Calculated properties

aqueous ligand-exchange step [Ge(OH)5]⁻ + C3H6O3 = [Ge(C3H4O3)(OH)3]⁻ + 2 H2O, ligand, in any protonation state: L-lactate by r2SCAN-D4/SMD//B3LYP-D4 with no outer waters (remark: not checked against measurements, and ωB97M-V/SMD's mean absolute error on binding constants is 9.3 log units) => log10 of the equilibrium constant at 25 °C 11.1
the aqueous equilibrium [WO(OH)3(H2O)2] + C6H6O2 ⇌ [WO(C6H4O2)(OH)(H2O)2] + 2 H2O, ligand, in any protonation state: catecholate by r2SCAN-D4/SMD//B3LYP-D4 with 12 explicit outer waters (remark: not checked against measurements, and ωB97M-V/SMD's mean absolute error on binding constants is 2.5 log units) => log10 of the equilibrium constant at 25 °C 6.0
the aqueous equilibrium [NbO(H2PO4)(OH)2(H2O)2] + H3PO4 ⇌ [NbO(H2PO4)2(OH)(H2O)2] + H2O, ligand, in any protonation state: phosphate by PBE0-D3(BJ)/SMD//B3LYP-D4 with no outer waters (remark: not checked against measurements, and ωB97M-V/SMD's mean absolute error on binding constants is 9.3 log units) => log10 of the equilibrium constant at 25 °C 6.9
complexation of aqueous [MoO(OH)3(H2O)] by C4H6O6 to form [MoO(C4H4O6)(OH)(H2O)2] with loss of H2O, ligand, in any protonation state: L-tartrate by r2SCAN-D4/SMD//B3LYP-D4 with 12 explicit outer waters (remark: not checked against measurements, and ωB97M-V/SMD's mean absolute error on binding constants is 2.5 log units) => log10 of the equilibrium constant at 25 °C 4.7
the aqueous equilibrium [TaO(OH)4(H2O)]⁻ + C2H6O2 ⇌ [Ta(C2H4O2)(OH)4]⁻ + 2 H2O, ligand, in any protonation state: ethylene glycol by DLPNO-CCSD(T)/CBS//B3LYP-D4 plus ωB97M-V/SMD solvation with no outer waters (remark: not checked against measurements, and ωB97M-V/SMD's mean absolute error on binding constants is 9.3 log units) => log10 of the equilibrium constant at 25 °C 2.4
aqueous ligand-exchange step [TaO(OH)4(H2O)]⁻ + C6H5NO2 = [TaO(C6H4NO2)(OH)3]⁻ + 2 H2O, ligand, in any protonation state: picolinate by PBE0-D3(BJ)/SMD//B3LYP-D4 with 12 explicit outer waters (remark: not checked against measurements, and ωB97M-V/SMD's mean absolute error on binding constants is 2.5 log units) => log10 of the equilibrium constant at 25 °C 6.9
binding of C2H4O3 to [WO4]²⁻ in water to give [WO2(C2H2O3)(OH)2]²⁻, ligand, in any protonation state: glycolate by r2SCAN-D4/SMD//B3LYP-D4 with 12 explicit outer waters (remark: not checked against measurements, and ωB97M-V/SMD's mean absolute error on binding constants is 2.5 log units) => log10 of the equilibrium constant at 25 °C 4.4
the aqueous equilibrium [Sb(OH)3] + H4SiO4 ⇌ [Sb(H3SiO4)(OH)2] + H2O, ligand, in any protonation state: silicate by ωB97M-V/SMD//B3LYP-D4 with 12 explicit outer waters plus a DLPNO-CCSD(T) correction found without them (remark: not checked against measurements, and ωB97M-V/SMD's mean absolute error on binding constants is 2.5 log units) => log10 of the equilibrium constant at 25 °C 1.4
complexation of aqueous [Zr(OH)4(H2O)2] by C6H6O to form [Zr(C6H5O)(OH)3(H2O)2] with loss of H2O, ligand, in any protonation state: phenolate by r2SCAN-D4/SMD//B3LYP-D4 with 12 explicit outer waters (remark: not checked against measurements, and ωB97M-V/SMD's mean absolute error on binding constants is 2.5 log units) => log10 of the equilibrium constant at 25 °C 2.6
complexation of aqueous [CrO2(OH)2] by C2H2O4 to form [CrO2(C2O4)(H2O)] with loss of H2O, ligand, in any protonation state: oxalate by ωB97M-V/C-PCM//B3LYP-D4 with no outer waters (remark: not checked against measurements, and ωB97M-V/SMD's mean absolute error on binding constants is 9.3 log units) => log10 of the equilibrium constant at 25 °C -5.8
formation of [Ti(C2O4)3]²⁻ and 2 H2O from [Ti(C2O4)2(OH)2]²⁻ and C2H2O4 in aqueous solution, ligand, in any protonation state: oxalate by PBE0-D3(BJ)/SMD//B3LYP-D4 with 12 explicit outer waters (remark: not checked against measurements, and ωB97M-V/SMD's mean absolute error on binding constants is 2.5 log units) => log10 of the equilibrium constant at 25 °C 1.1
the aqueous equilibrium [Zr(C2H5NO2)(OH)2(H2O)4]²⁺ + C2H5NO2 ⇌ [Zr(C2H4NO2)(C2H5NO2)(OH)(H2O)3]²⁺ + 2 H2O, ligand, in any protonation state: glycinate by r2SCAN-D4/SMD//B3LYP-D4 with 12 explicit outer waters (remark: not checked against measurements, and ωB97M-V/SMD's mean absolute error on binding constants is 2.5 log units) => log10 of the equilibrium constant at 25 °C 3.7
aqueous equilibrium [Zr(OH)4(H2O)2] + H3P2O7⁻ + H⁺ ⇌ [Zr(P2O7)(H2O)6], ligand, in any protonation state: pyrophosphate by PBE0-D3(BJ)/SMD//B3LYP-D4 with 12 explicit outer waters (remark: not checked against measurements, and ωB97M-V/SMD's mean absolute error on binding constants is 2.5 log units; a species often fell apart among outer waters) => log10 of the equilibrium constant at 25 °C 12.2
aqueous equilibrium [Hf(OH)4(H2O)2] + H3P2O7⁻ + H⁺ ⇌ [Hf(H2P2O7)(OH)2(H2O)4], ligand, in any protonation state: pyrophosphate by ωB97M-V/SMD//B3LYP-D4 with no outer waters and a literature proton hydration energy (remark: not checked against measurements, and ωB97M-V/SMD's mean absolute error on binding constants is 9.3 log units) => log10 of the equilibrium constant at 25 °C 15.7, standard Gibbs energy of reaction at 25 °C -89.4 kJ/mol
binding of neutral C2H2O4 to [Sn(C2O4)(OH)2(H2O)2] in water yielding [Sn(C2O4)2(H2O)2] and 2 H2O, ligand, in any protonation state: oxalate by PBE0-D3(BJ)/SMD//B3LYP-D4 with no outer waters (remark: not checked against measurements, and ωB97M-V/SMD's mean absolute error on binding constants is 9.3 log units) => log10 of the equilibrium constant at 25 °C 2.3
complexation of aqueous [MoO2(C6H5O2)2] by C6H6O2 to form [MoO(C6H4O2)(C6H5O2)2] with loss of H2O, ligand, in any protonation state: catecholate by PBE0-D3(BJ)/SMD//B3LYP-D4 with 12 explicit outer waters (remark: not checked against measurements, and ωB97M-V/SMD's mean absolute error on binding constants is 2.5 log units) => log10 of the equilibrium constant at 25 °C -5.2
binding of neutral C6H13NO4 to [Zr(OH)4(H2O)2] in water yielding [Zr(C6H10NO4)(OH)(H2O)2] and 3 H2O, ligand, in any protonation state: bicinate by r2SCAN-D4/SMD//B3LYP-D4 with 12 explicit outer waters (remark: not checked against measurements, and ωB97M-V/SMD's mean absolute error on binding constants is 2.5 log units) => log10 of the equilibrium constant at 25 °C 7.8
Te(HO2)(OH)3 + H2O2 = Te(HO2)2(OH)2(H2O) (aqueous), ligand, in any protonation state: peroxide by PBE0-D3(BJ)/SMD//B3LYP-D4 with no outer waters (remark: not checked against measurements, and ωB97M-V/SMD's mean absolute error on binding constants is 9.3 log units) => log10 of the equilibrium constant at 25 °C -1.7
Sb(H3SiO4)(OH)2 + H4SiO4 = Sb(H3SiO4)2(OH)(H2O) (aqueous), ligand, in any protonation state: silicate by ωB97M-V/SMD//B3LYP-D4 with 12 explicit outer waters plus a DLPNO-CCSD(T) correction found without them (remark: not checked against measurements, and ωB97M-V/SMD's mean absolute error on binding constants is 2.5 log units) => log10 of the equilibrium constant at 25 °C -0.4